With DFT (PBEsol), we obtain for lithium hexafluoroarsenate (R-3) (+1.12% shear strain between [11-20] and [1-100]) an E_strained − E_unstrained of 0.081 meV atom⁻¹ and a shear stress component of 0.210 GPa. With DFT (PBE), we obtain for Al2PAs (R3m) (-2.4% biaxial strain in the (0001) plane) an E_strained − E_unstrained of 14.09 meV atom⁻¹ and an avg. in-plane stress (+ = tension) of -4.340 GPa. With Tersoff (force field), we obtain for CSi5 (P-6m2) (+0.5% biaxial strain in the (0001) plane) an E_strained − E_unstrained of 0.592 meV atom⁻¹ and an avg. in-plane stress (+ = tension) of 1.158 GPa. Calculations on TaVO5 (P21/m) (-1.5% biaxial strain in the (010) plane) with PET-OMat-S (machine-learned potential) yield an E_strained − E_unstrained of 4.644 meV atom⁻¹ and an avg. in-plane stress (+ = tension) of -3.862 GPa. With PET-MAD-S 1.6 (machine-learned potential), we obtain for CaZn2P2 (P-3m1) (+2% biaxial strain in the (0001) plane, other dimensions held) an E_strained − E_unstrained of 8.144 meV atom⁻¹ and an avg. in-plane stress (+ = tension) of 3.281 GPa. With MACE-MPA-0 (machine-learned potential), we obtain for SnSiO4 (P2) (+2.4% biaxial strain in the (010) plane, other dimensions held) an E_strained − E_unstrained of 4.526 meV atom⁻¹ and an avg. in-plane stress (+ = tension) of 1.803 GPa. With DFT (PBEsol), we obtain for Li2SrNb2O7 (I4/mmm) (-1.5% biaxial strain in the (001) plane) an E_strained − E_unstrained of 5.901 meV atom⁻¹ and an avg. in-plane stress (+ = tension) of -5.268 GPa. Calculations on Zr6NiTe2 (P-62m) (+3.6% biaxial strain in the (0001) plane, other dimensions held) with SevenNet-0 (machine-learned potential) yield an E_strained − E_unstrained of 36.91 meV atom⁻¹ and an avg. in-plane stress (+ = tension) of 7.102 GPa. Calculations on orthorhombic cesium lead bromide (-1% uniaxial strain along [100]) with MACE-MPA-0+D3(BJ) (machine-learned potential) yield an E_strained − E_unstrained of 0.138 meV atom⁻¹ and a σ_uniaxial (tensile > 0) of -0.117 GPa. Calculations on Zn3S2Se (P3m1) (-4.5% biaxial strain in the (0001) plane, other dimensions held) with PET-MAD-S 1.6 (machine-learned potential) yield an E_strained − E_unstrained of 48.69 meV atom⁻¹ and an avg. in-plane stress (+ = tension) of -9.241 GPa. With DFT (PBE), we obtain for AgAlB4C4 (P2/m) (+1% uniaxial strain along [001]) an E_strained − E_unstrained of 0.137 meV atom⁻¹ and a σ_uniaxial (tensile > 0) of 0.937 GPa. With PET-OMat-S (machine-learned potential), we obtain for Ta3VO10 (Pm) (+2% uniaxial strain along [100], other dimensions held) an E_strained − E_unstrained of 3.806 meV atom⁻¹ and a σ_uniaxial (tensile > 0) of 4.127 GPa. With PET-OMat-S (machine-learned potential), we obtain for Sn2GeTe3 (P-3m1) (+0.8% uniaxial strain along [1-100]) an E_strained − E_unstrained of 0.224 meV atom⁻¹ and a σ_uniaxial (tensile > 0) of 0.300 GPa. Calculations on LuSi2NbO8 (I-4m2) (+1.5% biaxial strain in the (001) plane) with DFT (PBEsol) yield an E_strained − E_unstrained of 5.290 meV atom⁻¹ and an avg. in-plane stress (+ = tension) of 5.462 GPa. Calculations on SnGeSi2O8 (Pm) (-2% biaxial strain in the (001) plane) with rigid-ion Morse (force field) yield an E_strained − E_unstrained of 11.08 meV atom⁻¹ and an avg. in-plane stress (+ = tension) of -9.527 GPa. Calculations on MgZn5O6 (Cm) (-2.25% biaxial strain in the (001) plane, other dimensions held) with DFT (PBE) (remark: doubtful) yield an E_strained − E_unstrained of 11.91 meV atom⁻¹. With DFT (PBE), we obtain for La2InAl2Sb (Imm2) (-3% biaxial strain in the (001) plane, other dimensions held) an E_strained − E_unstrained of 20.57 meV atom⁻¹ and an avg. in-plane stress (+ = tension) of -4.308 GPa. Calculations on HfWO5 (Pm) (+2% biaxial strain in the (100) plane) with DFT (PBE) (remark: doubtful) yield an E_strained − E_unstrained of 6.738 meV atom⁻¹. Calculations on a sheet of BiSbS3 (+1.6% biaxial strain in its plane) with PET-OMat-S (machine-learned potential) yield an E_strained − E_unstrained of 3.653 meV atom⁻¹ and an avg. in-plane σ2D (tension > 0) of 1.287 N/m. Calculations on Cd4SSe2Te (Pm) (+2% biaxial strain in the (001) plane) with Stillinger-Weber (force field) yield an E_strained − E_unstrained of 6.939 meV atom⁻¹ and an avg. in-plane stress (+ = tension) of 1.931 GPa. With PET-OMat-S (machine-learned potential), we obtain for TaNbAsP (Imm2) (+3% biaxial strain in the (010) plane, other dimensions held) an E_strained − E_unstrained of 34.74 meV atom⁻¹ and an avg. in-plane stress (+ = tension) of 10.24 GPa. Calculations on Cd5SeTe4 (R3m) (-3.6% biaxial strain in the (0001) plane, other dimensions held) with PET-OMat-S (machine-learned potential) yield an E_strained − E_unstrained of 25.98 meV atom⁻¹ and an avg. in-plane stress (+ = tension) of -3.549 GPa. With DFT (PBEsol), we obtain for CoNiGeSi (P21/m) (-4.5% biaxial strain in the (001) plane) an E_strained − E_unstrained of 49.04 meV atom⁻¹ and an avg. in-plane stress (+ = tension) of -14.34 GPa. Calculations on černýite (copper cadmium tin sulfide) (+2.4% biaxial strain in the (001) plane) with SevenNet-l3i5 (machine-learned potential) yield an E_strained − E_unstrained of 4.606 meV atom⁻¹ and an avg. in-plane stress (+ = tension) of 1.395 GPa. Calculations on CdZn4Te5 (I-4m2) (-0.5% uniaxial strain along [001]) with bond-order (force field) yield an E_strained − E_unstrained of 0.080 meV atom⁻¹ and a σ_uniaxial (tensile > 0) of -0.177 GPa. Calculations on Ga3Al2PAs4 (R3m) (+2% uniaxial strain along [0001], other dimensions held) with MACE-MPA-0+D3(BJ) (machine-learned potential) yield an E_strained − E_unstrained of 4.084 meV atom⁻¹ and a σ_uniaxial (tensile > 0) of 2.885 GPa. Calculations on Si3Ge3N8 (Cc) (+3.6% shear strain between [001] and [010]) with DFT (PBEsol) yield an E_strained − E_unstrained of 4.892 meV atom⁻¹ and a shear stress component of 3.815 GPa. With PET-OMat-S (machine-learned potential), we obtain for TaNbC2 (P-6m2) (+2.25% biaxial strain in the (10-10) plane) an E_strained − E_unstrained of 18.97 meV atom⁻¹ and an avg. in-plane stress (+ = tension) of 11.47 GPa. Calculations on Ge5Si3 (Pmm2) (-1.5% uniaxial strain along [100]) with MACE-MPA-0 (machine-learned potential) yield an E_strained − E_unstrained of 1.813 meV atom⁻¹ and a σ_uniaxial (tensile > 0) of -1.760 GPa. Calculations on CuPt7 (Fm-3m) (+1% uniaxial strain along [110], other dimensions held) with PET-OMAD-S (machine-learned potential) yield an E_strained − E_unstrained of 1.606 meV atom⁻¹ and a σ_uniaxial (tensile > 0) of 3.424 GPa. With DFT (PBEsol), we obtain for Cu2InGaTe4 (I-4) (-1.5% uniaxial strain along [001]) an E_strained − E_unstrained of 0.848 meV atom⁻¹ and a σ_uniaxial (tensile > 0) of -0.604 GPa. Calculations on h-boron nitride (P63/mmc) (+0.5% uniaxial strain along [1-100]) with rev-vdW-DF2 yield an E_strained − E_unstrained of 0.550 meV atom⁻¹ and a σ_uniaxial (tensile > 0) of 4.160 GPa.